DFT results

compound, space group, functional, result
cubic MgTi4O8, F-43m, r²SCAN+U, E(VB) − E(VB−1) in the spin channel of the valence-band maximum 0.04 eV
Sr3Pd2Ge3, Cmcm, DFT-r2SCAN, Sr 4d partial density of states at the Fermi level per eV per Sr atom 0.53; Pd 4d partial density of states at the Fermi level per eV per Pd atom 0.40; Ge 4s partial density of states at the Fermi level per eV per Ge atom 0.040; Ge 4p partial density of states at the Fermi level per eV per Ge atom 0.90
monoclinic Rb2ZnBr4, P21/c, r²SCAN + spin-orbit coupling, magnitude of the valence-band spin splitting 0.00 meV; VB spin-splitting coefficient α 0.00 eV Å; conduction band spin-splitting energy 0.00 meV; k-linear conduction-band spin-splitting coefficient 0.00 eV Å
monoclinic NaGaH3, P21/c, DFT-r2SCAN, hole eff. mass (21° from [101]) 0.68 m0; effective mass of holes in the b direction 1.1 m0; hole eff. mass (9° from [10−1]) 12 m0
Rh3Zn, C2/m, DFT-r2SCAN, plasma frequency 5.66 eV; root mean square (RMS) electron velocity on the Fermi surface 4.04 ×10⁵ m/s; product of resistivity and mean free path 7.10 ×10⁻¹⁶ Ω m²; smallest principal plasma frequency 3.66 eV; maximum plasma frequency 7.10 eV; ρ0λ along the best axis 4.54 ×10⁻¹⁶ Ω m²
tetragonal LiPaAsN, P4/nmm, DFT-r2SCAN, shear modulus of elasticity 68.3 GPa; Young's modulus 165 GPa; negative ratio of transverse to axial strain 0.21; D_calc 8.18 g cm⁻³; modulus of hydrostatic compression 90.2 GPa; Ranganathan–Ostoja-Starzewski anisotropy index 0.57
rhombohedral Cs2U3PuO12, R-3m, DFT-r2SCAN, energy above hull (E_hull) 22 meV/atom; atomization energy per atom 6.22 eV/atom; D_calc 6.65 g cm⁻³; SOC-corrected formation energy -3.215 eV/atom
monoclinic Ba2ZnF6, P21/c, DFT-HSE06, calculated direct gap Eg^dir 7.79 eV; calculated electronic band gap Eg with SOC included 7.79 eV
cubic Cs2AgScCl6, Fm-3m, r²SCAN+rVV10, position of the highest-frequency peak in the chlorine NQR spectrum 7.73 MHz
tetragonal Cs2Rb2TeSe, P4mm, r²SCAN+rVV10, effective mass of electrons 0.34 m0
tetragonal Sr2Sc2Bi2S, I4/mmm, r²SCAN+rVV10, electron occupation of the 3d subshell per scandium atom 2.0; Sc 3d-band center vs. EF (occupied states) -2.55 eV; electron occupation of the 6s subshell per bismuth atom 1.8; Bi 6s-band center vs. EF (occupied states) -11.40 eV; electron occupation of the 6p subshell per bismuth atom 4.5; Bi 6p-band center vs. EF (occupied states) -2.86 eV
rhombohedral CoGeF6, R-3, r²SCAN+U, mean atoms-in-molecules (AIM) charge on Co 1.61 e; mean atoms-in-molecules (AIM) charge on Ge 2.83 e; mean atoms-in-molecules (AIM) charge on F -0.74 e
triclinic KFeH4P4O14, P-1, r²SCAN+U+rVV10, stiffness coefficient c11 74.3 GPa; stiffness coefficient c12 22.1 GPa; stiffness coefficient c13 30.2 GPa; stiffness coefficient c22 83.8 GPa; stiffness coefficient c23 33.8 GPa; stiffness coefficient c33 76.9 GPa
monoclinic Co2P2O7·2H2O, P21/c, r²SCAN+U, heat of formation -1.78 eV/atom
tetragonal Y3RuRh2, P4/mmm, DFT-r2SCAN, calculated band gap 0.00 eV
hexagonal CrV3S8, P-6m2, DFT-HSE06, calculated band gap 0.00 eV
Y3Ru2Au, P4/mmm, DFT-r2SCAN, bulk modulus B0 108 GPa
Co-1212 (Sr2YCu2CoO7), -, r²SCAN+U, minimum cobalt–oxygen bond distance d_min 1.82 Å; minimum copper–oxygen bond distance d_min 1.92 Å; minimum yttrium–oxygen bond distance d_min 2.37 Å; minimum strontium–oxygen bond distance d_min 2.42 Å
rhombohedral Sr2AuN, R3m, DFT-r2SCAN, energy above hull (E_hull) 15 meV/atom; atomization energy per atom 3.69 eV/atom; D_calc 6.63 g cm⁻³; SOC-corrected formation energy -0.709 eV/atom
GdCo5P3, Pnma, DFT-r2SCAN, minimum cobalt–phosphorus bond distance d_min 2.13 Å; minimum gadolinium–phosphorus bond distance d_min 2.79 Å
triclinic AgOsOCl4, P-1, r²SCAN+rVV10, electron occupation of the 3p subshell per chlorine atom 5.4; Cl 3p-band center vs. EF (occupied states) -3.13 eV
orthorhombic PdInGa2, Cmcm, DFT-r2SCAN, energy width ΔE of the hyperbolic window 0.00 eV; interband ε2 averaged over 800–2500 nm 53
monoclinic HoP5, P21/m, DFT-r2SCAN, stiffness coefficient c46 -5.8 GPa
tetragonal LaPd2Sb2, I4/mmm, DFT-r2SCAN, optical absorption per unit volume of a small spherical particle in water between 400 and 700 nm 20 μm²/μm³; optical absorption per unit volume of a small spherical particle in water between 700 and 1350 nm 6.4 μm²/μm³
orthorhombic Mg6Ag2Al, Immm, DFT-r2SCAN, Ag 4d partial density of states at the Fermi level per eV per Ag atom 0.027; Al 3p partial density of states at the Fermi level per eV per Al atom 0.48
monoclinic FrMnP4O12, P21, r²SCAN+U, average volume per atom 14.7 Å3/atom
MgPdSn3, C2/m, DFT-r2SCAN, reflectance at a wavelength of 450 nm 68 %; reflectance at a wavelength of 550 nm 70 %; reflectance at a wavelength of 633 nm 69 %; reflectance at a wavelength of 650 nm 68 %
triclinic LiFeMo2O8, P-1, r²SCAN+U, stiffness coefficient c11 147 GPa; stiffness coefficient c12 53.6 GPa; stiffness coefficient c13 29.9 GPa; stiffness coefficient c22 140 GPa; stiffness coefficient c23 51.3 GPa; stiffness coefficient c33 55.2 GPa
KTh2V3O12, C2/c, DFT-r2SCAN, energy separation between the two highest valence bands 0.00 eV
monoclinic CuNpO4, P21/c, DFT-r2SCAN, electron effective mass me* at 10° from a 1.6 m0; electron effective mass me* along the b direction 2.0 m0; electron effective mass in a direction tilted 10 degrees from the perpendicular to the ab plane 7.5 m0
monoclinic La3Ni7Ga4, C2/m, DFT-r2SCAN, mean atoms-in-molecules (AIM) charge on La 1.38 e; mean atoms-in-molecules (AIM) charge on Ni -0.51 e; mean atoms-in-molecules (AIM) charge on Ga -0.15 e
monoclinic Ni3Rh2B2, C2/m, DFT-r2SCAN, mean atoms-in-molecules (AIM) charge on Ni 0.12 e; mean atoms-in-molecules (AIM) charge on Rh -0.12 e; mean atoms-in-molecules (AIM) charge on B -0.06 e